Calculated properties

gaseous Al(C2H7N)H3 (C2H7N has SMILES CNC) (from the crystal with space group P21/c, 4 formula units per primitive cell) was studied in rev-vdW-DF2, where its magnitude of the molecular dipole equals 5.36 D, its harmonic frequency of the softest vibrational mode equals 114 1/cm and its mean Al-N bond length equals 2.055 Å.
The (H_{i}–Si_{N}) defect complex in β-silicon nitride (charge -1, spin 1/2, on the N site with 3 Si at a mean 1.74 Å, about C1 symmetry, nucleus: Si with 4 N at 1.71 to 1.74 Å, 4.75 Å from the atom with the most spin) was studied in DFT-HSE06 (remark: this charge is never the stable one; the isotropic part lacks core polarization), where its ²⁹Si principal hyperfine coupling constant (smallest in magnitude) equals -20.4 MHz, its median-magnitude eigenvalue of A(²⁹Si) equals -20.6 MHz and its largest-magnitude principal value of the ²⁹Si hyperfine tensor equals -24.2 MHz.
H2O adsorbed on a full inhibitor layer of (dimethylamino)trimethylsilane (bound by SiMe3(NMe2) + H* → SiC3H9* + C2H7N; 0.7 per nm²) on methylated amorphous SiO2 (a model of SiOCH), with 2.8 Si-CH3 and 1.4 OH per nm² (1.45 nm² cell) was studied in transition-state theory on optB88-vdW//r²SCAN+rVV10 (remark: r2SCAN+rVV10 missed its lab check on layers' densities and losses; one patch of a glass that a learned potential made; the slab may have a lower form), where its Arrhenius activation energy Ea,des for desorption of the intact molecule, T = 250 °C equals 0.23 eV, its log10 of the molecular desorption rate constant in s⁻¹ at 150 °C equals 11.6, its log10 of the molecular desorption rate constant in s⁻¹ at 250 °C equals 12.2, its log10 of the molecular desorption rate constant in s⁻¹ at 350 °C equals 12.5 and its log10 of the molecular desorption rate constant in s⁻¹ at 450 °C equals 12.8.
The reaction Si-O + HCl → Si-Cl + H-O of one molecule with one Si-O bond in amorphous SiO2 with one OH group to six Si (modelled as Si36O75H6) (at one 1.59 Å bond picked as typical, with the attacked Si bonded to 4 O, and the leaving O to 2 Si at an angle of 172° to the bond) was studied in PBE0-D3(BJ) on r²SCAN+rVV10 geometries (remark: barely checked against measurements; the glass is a bond-switching model; probably about 0.2 eV too low, to judge by coupled cluster on molecules; the attacked bond doesn't fully break), where its transition state energy ETS (referenced to the free gas and pristine glass) equals 1.63 eV and its ΔE‡ relative to the molecule's lowest minimum beside the bond equals 1.44 eV.
Within HSE06+rVV10 on r²SCAN+rVV10 geometries, one Cu atom on suspended single-layer 1H-WS2 with a pair of neighbouring V_S in the upper face (remark: the same calculation in r2SCAN+rVV10 missed its lab check) is found to have an E_ads at the most favorable site, referenced to the isolated atom, positive for binding of 2.89 eV, a relative energy of the permeation transition state (reference: isolated atom) of 1.65 eV, a ΔE_min (ref. adatom on pristine sheet) of -1.93 eV and a transition-state energy of through-layer migration, adatom on the pristine layer as reference of 2.61 eV.
niobium tin carbide MAX phase (r2SCAN structure) was studied in DFT-PBEsol, where its ballistic conductance per unit area across the (0001) plane equals 0.476 ×10¹⁵ S/m², its ballistic conductance per unit area across the (10-10) plane equals 0.732 ×10¹⁵ S/m², its ballistic conductance per unit area across the (11-20) plane equals 0.721 ×10¹⁵ S/m² and its ballistic conductance per unit area across the (10-11) plane equals 0.725 ×10¹⁵ S/m².
the gas-phase reaction Al(CH3CH(CH3)O)(CH3)2 + HOSiH2OSiH2OH → Al(OSiH2OSiH2OH)(CH3)2 + CH3CH(CH3)OH (second reactant: a molecular model of a pair of neighbouring silanols; surface modeled: silica) was studied in collision theory for hard spheres 5 Å across (remark: not checked against measurements; no saddle was found, and the real rate may be far lower; a proton relay through the neighboring OH wasn't searched, and can be far lower), where its upper bound on log10(k∞/cm³ molecule⁻¹ s⁻¹) at 100 °C equals -9.5, its upper bound on log10(k∞/cm³ molecule⁻¹ s⁻¹) at 200 °C equals -9.5, its upper bound on log10(k∞/cm³ molecule⁻¹ s⁻¹) at 300 °C equals -9.4 and its upper bound on log10(k∞/cm³ molecule⁻¹ s⁻¹) at 400 °C equals -9.4.
HfCl4 adsorbed on a full inhibitor layer of acetylacetone (enol) (bound by Hacac → C5H7O2* + ½ H2; 2.7 per nm²), less one molecule per cell, on clean (111) surface of copper (1.48 nm² cell) was studied in transition-state theory on optB88-vdW//r²SCAN+rVV10 (remark: not checked against measurements; its electronic state is in doubt; the inhibitors move aside, over an unknown barrier; with estimated vibrations), where its Arrhenius activation energy Ea,des for desorption of the intact molecule, T = 250 °C equals 1.94 eV, its log10 of the molecular desorption rate constant in s⁻¹ at 150 °C equals -6.2, its log10 of the molecular desorption rate constant in s⁻¹ at 250 °C equals -1.8 and its log10 of the molecular desorption rate constant in s⁻¹ at 350 °C equals 1.2.
Within HSE06 on r²SCAN geometries, Co migration by the interstitial mechanism in WN (Pm-3m) (remark: not checked against measurements; a lower path may be missing; a hybrid on so coarse a k-mesh is unreliable in a metal) is found to have a 3D migration barrier of 6.46 eV.
Within r²SCAN on HSE06 geometries, the point defect P_{O} in monoclinic hafnium oxide (charge 0, spin 1/2, on the O site with 3 Hf at a mean 2.08 Å, about C1 symmetry, nucleus: O with 4 Hf at 2.14 to 2.31 Å, 2.98 Å from the atom with the most spin) (remark: this charge is never the stable one) is found to have a ¹⁷O quadrupole coupling constant of -0.96 MHz and a Voronoi atomic spin population ρ of 0.027 electrons.
The reaction O-H* + MoO2Cl2 → O-MoO2Cl* + HCl at a full inhibitor layer of ethanol (bound by EtOH + OH* → C2H5O* + H2O; 5.4 per nm²) on a-Al2O3 with an OH site density of 7.2 sites/nm² (1.11 nm² cell, gas at 10 Pa) was studied in transition-state theory on ωB97M-V//r²SCAN+rVV10 (remark: not checked against measurements; one patch of a glass that a learned potential made; the slab has a lower form; with estimated vibrations), where its common logarithm of the net per-site reaction rate in s⁻¹ at 250 °C, competition from other reactions ignored equals 3.1, its common logarithm of the net per-site reaction rate in s⁻¹ at 400 °C, competition from other reactions ignored equals 2.1 and its common logarithm of the net per-site reaction rate in s⁻¹ at 550 °C, competition from other reactions ignored equals 1.6.
thermal ALD of Rh on Rh(111) from Rh(C2H4)2Cp, then chd (doses: 10 Pa for 2 s then 100 Pa for 10 s, with 5 s purges, chd: 1,3-cyclohexadiene) was studied in a mean-field microkinetic model on optB88-vdW//rev-vdW-DF2 (worse than guessing on published processes) (remark: this model missed its lab check; the model has no sink for the precursor's carbon, so any that stays limits growth; no growth of Rh, with solid C favoured; that may be false, as this functional puts deposition too far uphill), where its net number of Rh atoms deposited per unit area per cycle at 300 °C equals 0.043 atoms/nm² and its net number of Rh atoms deposited per unit area per cycle at 400 °C equals 0.051 atoms/nm².
Within DFT (LDA), perovskite CaTiO3 with 2 Nb for Ti and 1 Ca vacancy in 8 formula units (lowest arrangement found, stress-free, space group P1, pseudocubic axes a ≤ b ≤ c) (remark: the same calculation in PBEsol on the r2SCAN+rVV10 structure missed its lab check) is found to have an optical dielectric constant ε_opt (E ∥ a) of 6.16, a bb component of the electronic dielectric tensor of 6.02 and an electronic (ion-clamped) permittivity along c of 6.12.
aluminum-doped HfO2 in the polar Pca2_1 phase, Al on 6.25% of cation sites with compensating V_O on 1.56% of O sites ((111) film at +1% biaxial strain, one quasi-random Hf30Al2O63 cell, lowest unconstrained path found for polarization reversal in 32 formula units) was studied in HSE06 on r²SCAN+rVV10 geometries (remark: not checked against measurements), where its barrier height for polarization switching equals 42.5 meV per formula unit.
The reaction Si-H* + SiCl4 → Si-SiCl3* + HCl on Si(110), with one H on each top Si atom (1.25 nm² cell, gas at 10 Pa) was studied in transition-state theory on HSE06-D3(BJ)//r²SCAN+rVV10 (remark: r2SCAN+rVV10 missed its lab check on sticking probabilities; with estimated vibrations), where its common logarithm of the net per-site reaction rate in s⁻¹ at 150 °C, competition from other reactions ignored equals -28.1, its common logarithm of the net per-site reaction rate in s⁻¹ at 250 °C, competition from other reactions ignored equals -22.7, its common logarithm of the net per-site reaction rate in s⁻¹ at 350 °C, competition from other reactions ignored equals -19.0 and its common logarithm of the net per-site reaction rate in s⁻¹ at 450 °C, competition from other reactions ignored equals -16.3.
wurtzite GaN co-doped with Zn (12.5% of cation sites) and Ti (12.5% of cation sites) (stress-free, one quasi-random Ga36Zn6Ti6N48 cell) was studied in r²SCAN+rVV10, where its volume/cation equals 23.01 Å³, its c/a ratio equals 1.615 and its mean wurtzite internal parameter u equals 0.3789.